{"compound": "MgVSiO4", "space_group": "Imma", "method": "r2SCAN+U", "D_calc [g cm⁻³]": 4.09, "ΔE vs. competing phases [meV per atom]": 29}
{"compound": "Sb3SiZr5", "space_group": "P6_3/mcm, No. 193", "method": "r²SCAN", "D_calc [g cm⁻³]": 7.47, "ΔE vs. competing phases [meV per atom]": -19, "atomisation energy per atom [eV atom⁻¹]": 5.42, "total DOS at the Fermi energy [per eV per atom]": 0.42}
{"compound": "NiCoCl4", "space_group": "Imma", "method": "r2SCAN+U", "D_calc [g cm⁻³]": 3.43, "ΔE vs. competing phases [meV per atom]": 9}
{"compound": "BiGd2", "space_group": "I4/mmm, No. 139", "method": "r²SCAN", "D_calc [g cm⁻³]": 9.43, "ΔE vs. competing phases [meV per atom]": -34, "atomisation energy per atom [eV atom⁻¹]": 4.25, "total DOS at the Fermi energy [per eV per atom]": 0.46}